[AM05] V₆Ge₂P [P31m], neutral O at an interstitial site, supercell size: 27 atoms: average DOS within approximately ±0.4 eV of the Fermi level = 0.783 states/eV per atom
[r2SCAN meta-GGA] Mg2Pd3Si [R-3m], Ge substituting for Si, 1 in 4: lattice parameter along the a axis = 5.433 Å, cell length c = 11.34 Å, ⟨d_NN⟩ (dopant site, 6-fold coordination) = 2.509 Å, ΔV_atom/V_atom = 0.889 %
[HSE06 hybrid DFT] calcium sulfate (CaSO₄) [P6₄22], neutral native S interstitial, vs. pure elements, 54 atoms/cell: E_form = 3.18 eV
[PBEsol+SOC] NpS₂ (001) [P4/nmm], 14.9 Å thin film: electron work function = 4.41 eV
[PBEsol+D3(BJ)] ε-indium sulfide (112̄0), 13.1 Å thin film: electron affinity = 5.68 eV
[DFT-LDA] Mg₃SSe₂ (010) [Cc], 18.6 Å thin film: E_vac − E_VBM = 6.38 eV
[DFT (PBEsol)] NbRh [P21/m], (110) surface, 9.5 Å film: electron work function = 4.36 eV
[r2SCAN+SOC] YAuCuSi2 [I-4m2], (100) surface, 8.1 Å film (remark: doubtful): average DOS within approximately ±0.2 eV of the Fermi level = 0.391 states/eV per atom
[HSE06 hybrid DFT] ThRhSb [F-43m], (110) surface, 9.4 Å film: electron affinity = 3.03 eV
[HSE06 hybrid DFT] Y₆Ga₂Al (101̄0) [P6̄2m], 13.5 Å thin film: calculated energy band gap = 0.00 eV
[r2SCAN meta-GGA] Rb₂RhCo₂S₄ (110) [Fmmm], 7.4 Å thin film: electron work function = 3.84 eV
[r2SCAN meta-GGA] ZrTa3Al2C2 [P3m1], neutral Zr vacancy, 32-atom cell: average DOS within approximately ±0.4 eV of the Fermi level = 0.306 states/eV per atom
[r2SCAN+D3(BJ)-ATM] HfVSi₂O₇ [C2], O-site Se (site 1 of 4), 1 in every 21 substituted: total spin moment per cell = 9 Bohr magnetons, maximum local spin moment = 2.395 Bohr magnetons
[DFT (PBEsol)] Tl2HgSiTe4 [I-42m], (001) surface, 7.0 Å film: electron work function = 5.01 eV
[HSE06 hybrid DFT] Ti3VC2P2 [P3m1]: average DOS within approximately ±0.2 eV of the Fermi level = 0.318 states/eV per atom
[r2SCAN meta-GGA] BaSr₄Zn [P4/mmm], Zn-site Ga, 1 in every 4 substituted: lattice parameter along the a axis = 4.059 Å, cell length c = 17.52 Å, ⟨d_NN⟩ (dopant site, 8-fold coordination) = 3.391 Å, ΔV_atom/V_atom = 0.036 %
[HSEsol] YIrZn (100) [Cmcm], 4.1 Å thin film: calculated energy band gap = 0.00 eV
[PET-OMat-S+D3(BJ) (machine-learned potential)] Mo₂Se₃Te [C2/m] (remark: without LO-TO splitting): maximum zone-center phonon frequency (no LO-TO splitting) = 335 cm^-1
[r2SCAN+D3(BJ)] LiZrRhSn [F4̄3m], neutral Li-on-Zr antisite, supercell size: 32 atoms: calculated maximum bandgap in the neighbourhood of the Fermi energy = 1.284 eV, calculated ε(lowest unoccupied) − ε(highest occupied) = 0.000 eV
[PET-OMAD-S (machine-learned potential)] LiIn₂BiS₂ [I4̄m2]: K_0 = 35 GPa
[TM] CaPt₄Ge₂ (001) [P4₂/mnm], 9.8 Å thin film (remark: doubtful): average DOS within approximately ±0.2 eV of the Fermi level = 0.432 states/eV per atom
[BLYP] Sr2LaCoMnO7 [I4mm]: average DOS within approximately ±0.4 eV of the Fermi level = 0.310 states/eV per atom, spin polarisation of the electronic states near the Fermi level = -38.60 %, maximum local spin moment = 2.633 Bohr magnetons
[DFT (PBEsol)] NbPt2Pd6 [C2/m]: average DOS within approximately ±0.2 eV of the Fermi level = 0.855 states/eV per atom
[MACE-MPA-0 (machine-learned potential)] CoNi₂Cu [P4/mmm], neutral Ni-on-Co antisite, vs. pure elements, 32 atoms/cell: E_form = 0.06 eV